Calculated properties

Task: estimate the PBE0-D3(BJ) on r²SCAN+rVV10 geometries result for the reaction Sn-O + H2 → Sn-H + H-O of one molecule with one Sn-O bond in SnO<sub>2</sub> in non-crystalline form (at one 2.03 Å bond picked as typical, with the attacked Sn bonded to 6 O, and the leaving O to 3 Sn at angles of 107° and 127° to the bond) (remark: the same calculation in r2SCAN+rVV10 missed its lab check on reaction energies; a learned potential made the glass; other bonds change too; the search is unsure in glasses with a metal; reducing the cations instead may be far more favourable; the attacked bond doesn't fully break).
Answer: reaction energy ΔE referenced to the isolated molecule and the bare glass, negative if favorable 1.05 eV

Q: What does HSE06 on r²SCAN geometries give for AlAs (F-43m) with Ge on 3.12% of the Al sites (6.8×10²⁰ cm⁻³) (periodic array of neutral dopants, at the undoped r2SCAN lattice, no spin-orbit coupling) (remark: not checked against measurements)?
A: The calculated average energy above E<sub>v</sub> of the dopant-induced gap band in the majority-spin channel is 1.78 eV, the calculated minimum energy E<sub>min</sub> of the impurity-derived majority-spin gap states (vs. VBM) is 1.43 eV, the calculated in-gap impurity band (IB) upper edge for majority spin (VBM = 0) is 1.88 eV, the filling fraction of the dopant-induced majority-spin band in the gap is 100 %, the dopant (Ge) contribution to the spin-majority defect band in the gap is 31 % and the weight on the first coordination shell of Ge of the majority-spin impurity band (IB) within the bandgap is 42 %.

Task: estimate the r2SCAN result for a-In-Si-Zn-O (In:Si:Zn = 3:1:2) containing an H_i defect (145-atom sample no. 3, Fermi level at the conduction band minimum, against ½H2) (remark: a learned potential made the glass; not checked against measurements).
Answer: site-minimum formation energy, charge +1 -1.15 eV and minimum formation energy across sites in the -1 charge state, excluding non-hydride configurations at -1 0.36 eV

Task: estimate the ωB97X-D3(BJ) result for the homogeneous gas-phase protolytic reaction between SiH(CH<sub>3</sub>)<sub>2</sub>(OH) and H<sub>2</sub>O producing SiH(CH<sub>3</sub>)(OH)<sub>2</sub> and CH<sub>4</sub>.
Answer: length of the newly formed Si–O bond in the first product 1.65 angstrom, Mayer bond order between the newly bonded Si and O atoms in the first product 1.19, q<sub>Hirshfeld</sub>(Si) in product 1 0.46 e, length of the new hydrogen–carbon bond in the second reaction product 1.10 angstrom and Mayer bond index for the H-C bond formed in the second product 1.00

Q: What does r2SCAN give for In diffusion within the Σ5 symmetric tilt grain boundary with (210) boundary plane and [001] tilt axis in fcc Ir (remark: this method missed its lab check)?
A: The E<sub>m</sub> of the In–vacancy complex on Ir sites, ∥ [001] is 2.62 eV, the E<sub>m</sub> of the In–vacancy complex on Ir sites, ∥ [1-20] is 2.88 eV, the barrier to indium migration by an interstitial or interstitialcy mechanism along [001] is 1.95 eV and the barrier to indium migration by an interstitial or interstitialcy mechanism along [1-20] is 2.64 eV.

Q: What does HSE06 ΔSCF on r²SCAN+rVV10 geometries give for an N atom (in C4H10N; bonded to 2 C, and to Ge of the surface) of the adsorbed product of the step SiH2(NEt2)2 → SiH2(NEt2)* + NEt2* on bare Ge(100), with buckled dimers (p(2×2)) (coverage 0.78 per nm²) (remark: its lab check passed, but had no case like this; the product may have lower forms)?
A: The binding energy E<sub>b</sub> of the nitrogen 1s level with respect to the vacuum level of the surface without adsorbates (calibrated to one measured line) is 402.43 eV.

Q: What does r²SCAN+rVV10 give for Fe_2 on Si(111) terminated with 1 ML CH<sub>3</sub>, counted as one CH<sub>3</sub> per top Si atom (lowest form found, unreacted with the surface) (remark: this method missed its lab check; may include a change of the surface itself; an atom lies within the surface; the lowest form lies wholly beneath the top layer; the flat form isn't level)?
A: The energy gain per atom on clustering of isolated adatoms (positive if clustering is favourable) is 0.10 eV and the single-atom removal energy, referenced to an isolated adatom on the surface is 0.21 eV.

Q: What does rev-vdW-DF2 give for an ordered monolayer of the thiol C12H26S (R-SH → RS* + H*, R = dodecyl, H* on a surface anion) on clean RuO<sub>2</sub>(110) surface (5.1 molecules per nm², 2 per cell) (remark: this kind of calculation missed its lab check; r2SCAN+rVV10's magnetism here may be an artefact; such tilts were far too large; a packing that reacted further is lower, so the layer may not last; without spin, though the layer may be magnetic)?
A: The average angle between the molecular tails and the surface normal is 10.5 degrees.

Q: What does r2SCAN give for a pair made of indium-site zinc and oxygen-site carbon in c-indium(III) oxide (charge +3, on the In site with 6 O at 2.13 to 2.23 Å, atom: Zn with 1 C at 1.91 Å and 3 O at 1.95 to 1.98 Å, part of the defect)?
A: The net Bader charge on Zn in the ground state is 1.14 e.

Task: estimate the LAK on r²SCAN geometries result for a Ga atom (bonded to 4 O; 3.57 Å from the defect) at an O vacancy (charge 0; the missing O was bonded to 3 Ga; nearest metals Ga at 1.5 Å, Ga at 1.6 Å, Ga at 2.2 Å, Ga at 3.1 Å and Zn at 3.5 Å) in amorphous Ga-Zn oxide (Ga:Zn = 5:1) (remark: such values missed their lab check; a learned potential made the glass).
Answer: ⁷¹Ga QCC (C_Q) -16.2 MHz

Q: What does DD-r²SCAN give for gallium-site beryllium in β-gallium(III) oxide (on the Ga site with 4 O neighbours at a mean 1.84 Å, net spin 2 μB at charge +1 and 1 μB at charge 0) (remark: the same atoms are lower as another defect)?
A: The (1+/0) level relative to the valence band maximum is 1.31 eV and the (1+/0) level's depth below the conduction band minimum is 4.23 eV.

Task: estimate the r2SCAN result for an O atom (bonded to 4 In; 3.13 Å from the defect) at an O vacancy with one H 2.2 Å away (charge -1; as H on metal; the missing O was bonded to 2 In and 1 Zn; the metals nearest to the vacant site are Zn at 1.7 Å, In at 1.7 Å, In at 1.9 Å, Zn at 3.1 Å and Zn at 3.5 Å) in In-Zn-O in the amorphous phase (In:Zn at. ratio 1:1) (remark: such values missed their lab check; a learned potential made the glass; it may ionize in a larger cell; metals trap two of the electrons, and in HSE06 such forms are almost never as stable as charge +1).
Answer: ¹⁷O C_Q -0.66 MHz and EFG tensor asymmetry 0.52

Task: estimate the optB88-vdW//rev-vdW-DF2 result for F transfer to the surface (MoF<sub>5</sub>* → MoF<sub>4</sub>* + F*) on the Si-terminated Mo<sub>3</sub>Si(110) slab with a preadsorbed Mo layer of 17.7 atoms nm⁻² (1.35 nm² cell) (remark: the same calculation in rev-vdW-DF2 missed its lab check on clean surfaces' barriers; further bonds break past the saddle).
Answer: E<sub>TS</sub> relative to the gas-phase reactant -5.83 eV

Task: estimate the r²SCAN on HSE06 geometries result for a pair made of hafnium-site niobium and hafnium-site lanthanum in monoclinic hafnia (charge +2, spin 1, about C1 symmetry, nucleus: Hf with 7 O at 2.02 to 2.51 Å, 6.39 Å from the atom with the most spin) (remark: the isotropic part lacks core polarization).
Answer: Hf-177 isotropic HFCC -9.09 MHz and ¹⁷⁷Hf anisotropic hyperfine parameter b (A∥ = a + 2b) -0.40 MHz

Q: What does HSE06 give for a pair made of oxygen-site sulfur and silicon-site arsenic in α-quartz silica in P3<sub>2</sub>21, No. 154 (charge 0, spin 1/2, about C1 symmetry, nucleus: Si with 4 O at 1.61 to 1.62 Å, 3.96 Å from the atom with the most spin) (remark: the isotropic part lacks core polarization)?
A: The ²⁹Si a<sub>iso</sub> is -11.6 MHz and the silicon-29 dipolar hyperfine coupling constant (A∥ − A<sub>iso</sub>)/2 is -0.79 MHz.

Task: estimate the r2SCAN result for an O atom (bonded to 3 Ga; 2.94 Å from the defect) at an O vacancy (charge +2; the missing O was bonded to 3 Ga; nearest metals Ga at 2.2 Å, Ga at 2.6 Å, Ga at 2.6 Å, Ga at 3.1 Å and Ga at 3.2 Å) in In-Ga-O in the amorphous phase (In:Ga at. ratio 1:2) (remark: not checked against measurements; a learned potential made the glass; includes a lasting rearrangement of the glass; without the cell's charged background, about 0.2 eV higher per unit of positive charge; with the core hole its sign may differ).
Answer: initial-state O 1s core-level shift (CLS) from the mean O binding energy in the defect-free film 0.23 eV and defect-induced initial-state shift in the O 1s binding energy of the same atom 0.35 eV

Task: estimate the PW6B95-D3(BJ)//ωB97X-D3(BJ) result for the insertion reaction WCl<sub>5</sub> + GeH<sub>2</sub> → W(GeH<sub>2</sub>Cl)Cl<sub>4</sub> in the gas phase (remark: the same calculation in ωB97M-V missed its lab check on transition metals' reaction enthalpies; strong spin-orbit coupling is left out; the bond is only partly broken in the product).
Answer: ΔH of reaction at 298 K -187.5 kJ mol⁻¹

Q: What does PBEsol (partly with r²SCAN force constants) + T-matrix and Boltzmann transport give for gallium-site iron in indium gallium zinc oxide (ZnInGaO<sub>4</sub>) in R3m, No. 160 (ordered model, charge +1, 4 unpaired electrons, no free-carrier scattering, 1e20 defects/cm³) (remark: the same calculation in r2SCAN missed its lab check on dopants that give free carriers; the defect's scattering is probably a little low; leaves out scattering by the defect's spin or reorientation; the change in the bonds probably reaches beyond the atoms calculated; the real, disordered material conducts heat much less well)?
A: The lattice thermal conductivity along the c axis at 300 K is 16.4 W/mK.

Task: estimate the PW6B95-D3(BJ)//ωB97X-D3(BJ) result for the gas-phase addition RuO4 + SiCl(CH3)3 → RuO3(Si(CH3)3(O))Cl (remark: not checked against measurements).
Answer: activation enthalpy at 298 K relative to the separated reactants on the singlet surface 131.1 kJ mol⁻¹

Task: estimate the r²SCAN+rVV10 result for an F atom (bonded to Ta; one of 2 alike) of intact adsorbed TaF5 on bare α-Al2O3(0001) (coverage 0.73 per nm²).
Answer: d_F-Ta 1.88 angstrom and vertical distance above the highest heavy atom of the adsorbate-free surface 2.0 angstrom

Task: estimate the rev-vdW-DF2 with HSE06 band edges result for selenium-site carbon in Zn<sub>4</sub>SeS<sub>3</sub> in P-43m, No. 215 (an ordered alloy, with the pure elements as reservoirs) (remark: not checked against measurements).
Answer: defect formation energy E^f for a mid-gap Fermi level 4.98 eV and ground-state defect charge for E<sub>F</sub> − E<sub>V</sub> = E<sub>g</sub>/2 -1 e

Q: What does PBEsol on r²SCAN+rVV10 geometries give for a rutile-type TiO<sub>2</sub>–ZrO<sub>2</sub> superlattice with (101) interfaces (2 and 2 cation planes in turn, stress-free, space group P21/c, the ideal rutile cell's axes) (remark: not checked against measurements)?
A: The average a-axis dynamical effective charge of titanium is 5.61 e, the average Born effective charge of Ti along the b axis is 6.22 e, the mean titanium Born dynamical charge along c is 6.35 e, the average a-axis dynamical effective charge of zirconium is 5.63 e, the average Born effective charge of Zr along the b axis is 5.57 e and the mean zirconium Born dynamical charge along c is 7.26 e.

Q: What does HSE06 give for N replacing O near the interface of an amorphous SiO<sub>2</sub> layer on amorphous InGaZnO<sub>4</sub> (5.5 Å into the amorphous SiO2 from interface 1, at a site bonded to 2 Si) (remark: one site in one model; shallow levels aren't counted; includes a wider rearrangement of the stack; a more oxidized form may be more stable; a charge that is stable in HSE06 wasn't tried in r2SCAN)?
A: The equilibrium trap charge state with E<sub>F</sub> at E<sub>v</sub> of a-InGaZnO<sub>4</sub> is 5 e and the defect charge state with the Fermi level at the conduction band edge of amorphous InGaZnO<sub>4</sub> is 0.00 e.

Task: estimate the r²SCAN-D4/SMD//B3LYP-D4 result for acid hydrolysis of the Ge–O bond in Ge(OH)<sub>3</sub>-OSiH<sub>3</sub> (a cluster model of SiGe oxide) with aqueous H<sub>3</sub>O⁺ (4 further explicit waters, etchant at 1 mol/L, associative path) (remark: this method missed its lab check; probably too high, as the hydronium must stay beside the bond).
Answer: Gibbs free energy barrier at 25 °C (largest rise from the reactants or any preceding minimum) 45.6 kJ mol⁻¹ and lg(k/s⁻¹) per bond from Eyring theory at 25 °C and c(etchant) = 1 mol/L 4.8

Task: estimate the r²SCAN-D4//ωB97X-D3(BJ) result for the gas-phase dissociative electron attachment e⁻ + Ta(CH2SiMe3)Cl4 → Ta(CH2SiMe3)Cl3 + Cl⁻ (remark: not checked against measurements).
Answer: thermodynamic threshold energy at 0 K 0.47 eV

Task: estimate the r²SCAN with semicore states result for an In atom (bonded to 5 O at 2.02 to 2.44 Å) in amorphous oxide with a metal composition of In:Ga:Zn = 3:2:1 (defect-free, quenched sample 4) (remark: such values missed their lab check, which had only other elements; a learned potential made the glass).
Answer: C_Q(¹¹⁵In) -141 MHz

Task: estimate the RPBE on r²SCAN geometries result for Nb migration by the vacancy mechanism in Ta2AlC in P63/mmc (on Al's site, paired with a vacancy of Al) (remark: the same calculation in r2SCAN missed its lab check; diffusion in real samples may be far faster).
Answer: diffusion activation energy at the equilibrium vacancy concentration, bulk Al reference 3.98 eV

Q: What does G0W0@ωB97X-D3(BJ)//ωB97X-D3(BJ) give for gaseous VCl3(OtBu) (name: (tert-butoxo)trichlorovanadium) (remark: not checked against measurements)?
A: The vertical ionization energy from occupied level 7 (counted from the HOMO, degenerate levels as one) is 12.5 eV, the vertical ionization energy from occupied level 8 (counted from the HOMO, degenerate levels as one) is 12.7 eV, the vertical ionization energy from occupied level 9 (counted from the HOMO, degenerate levels as one) is 12.9 eV, the vertical ionization energy from occupied level 10 (counted from the HOMO, degenerate levels as one) is 13.3 eV, the vertical ionization energy from occupied level 11 (counted from the HOMO, degenerate levels as one) is 13.4 eV and the vertical ionization energy from occupied level 12 (counted from the HOMO, degenerate levels as one) is 13.4 eV.

Q: What does r²SCAN+rVV10 give for t-KNbO<sub>3</sub>(001) (space group P4mm) between VN(001) electrodes in short circuit (16 cation planes thick, ending in NbO2 below and KO above, rock-salt VN strained to fit the film, started as one domain, polarized away from the top interface, planes counted from the interface that the polarization points away from) (remark: not checked against measurements)?
A: The out-of-plane polar displacement of cations relative to anions in cation layer 13 is 0.07 angstrom, the out-of-plane polar displacement of cations relative to anions in cation layer 14 is 0.10 angstrom, the out-of-plane polar displacement of cations relative to anions in cation layer 15 is 0.03 angstrom and the out-of-plane polar displacement of cations relative to anions in cation layer 16 is 0.03 angstrom.

Task: estimate the r²SCAN+rVV10 on rescaled rev-vdW-DF2 geometries result for outward diffusion of N at the Al/Ni-terminated NiAl(110) surface (the most weakly bound atom of an adsorbed layer of 10.0 N atoms/nm² (7 per cell), with the others left on the surface, from its most stable site up to 2.15 Å deep to that on the surface) (remark: not checked against measurements; the layer reconstructs the surface, and other reconstructions may be lower; not the effective barrier, as the route passes a lower minimum that would trap the atom).
Answer: saddle-point energy relative to the initial site, ZPE not included 1.00 eV

Q: What does HSE06 give for arsenic vacancy near the interface of (110)-oriented In<sub>0.5</sub>Ga<sub>0.5</sub>As with Al<sub>2</sub>O<sub>3</sub> (5.0 Å into the In0.5Ga0.5As from interface 1, the upper (110) face of In0.5Ga0.5As against Al2O3, at a site bonded to 2 Ga + 2 In) (remark: one site in one model; includes a wider rearrangement of the stack; this method missed its lab check)?
A: The effective electron correlation energy, U_eff, of the defect in charge state 0 is -0.44 eV.

Task: estimate the HISS result for a V_Ge center in the near-interface region of SiO<sub>2</sub>-on-Si<sub>0.75</sub>Ge<sub>0.25</sub>(110) with Si<sub>0.75</sub>Ge<sub>0.25</sub> strained in plane to Si (4.8 Å into the Si0.75Ge0.25 from interface 1, at a site bonded to 1 Ge + 3 Si) (remark: one site in one model; one charge is only metastable; the defect moves or rebonds away from this site; its rebonding leaves an atom further out short of a bond; not converged with the cell's size; the same calculation in HSE06 missed its lab check).
Answer: thermodynamic charge transition level ε(-2/-3) referenced to the Si<sub>0.75</sub>Ge<sub>0.25</sub> valence band maximum 1.44 eV and thermodynamic charge transition level ε(-3/-4) referenced to the Si<sub>0.75</sub>Ge<sub>0.25</sub> valence band maximum 1.57 eV